DFT results

RuAl<sub>2</sub> in Fddd, vanadium dopant on a ruthenium site, site fraction 1/8; MS0; net magnetic moment of the simulation cell (spin only) 2.969 μ_B; highest spin moment of any atom 2.026 μ_B
NiSn3 in P63/m, (10-10) surface, 12.2 Å film; HSE06 (remark: doubtful: it includes the strain energy of another functional's geometry); surface energy 0.4 J/m²
ordered CdS<sub>0.75</sub>Te<sub>0.25</sub> in P-4m2, neutral tellurium monovacancy, pure-element reservoirs, 32-atom supercell; SG4; defect formation enthalpy ΔH<sub>f</sub> 2.3 eV
Cu<sub>11</sub>Sb<sub>3</sub> in Pm, neutral antimony monovacancy (site 1 of 3), 28-atom simulation cell, Cu-rich chemical potentials; LDA (remark: doubtful: it includes the strain energy of another functional's geometry); defect formation enthalpy ΔH<sub>f</sub> 2.1 eV
PtIn<sub>5</sub> in I4/mcm, (100) face, 3.5 Å slab; r2SCAN; mean NN distance 2.780 Å; separation of the film's two opposite outermost atomic planes 1.995 Å; smallest interatomic separation 2.747 Å
CaLaPd<sub>4</sub>Ga<sub>2</sub>, (11-20) film, thickness ≈ 9 Å, Sr substituted for the outermost Ca; PBEsol; mean NN distance 2.646 Å; thickness t measured between outermost atomic centres 7.119 Å; nearest-neighbour distance from a substitution site to the rest of the slab 3.112 Å
HfTi<sub>2</sub>Ge<sub>2</sub> in P4/mbm; r2SCAN+SOC; DOS within ~0.4 eV of E<sub>F</sub> 0.687 states/eV per atom
TaW<sub>3</sub>S<sub>7</sub>Te in P3m1, neutral sulfur self-interstitial, cell size N<sub>atoms</sub> = 36; BEEF-vdW (remark: doubtful: the cells may differ in a second way, such as a distortion that only some of them made, so their differences needn't come from the stated change); DOS within ~0.4 eV of E<sub>F</sub> 0.225 states/eV per atom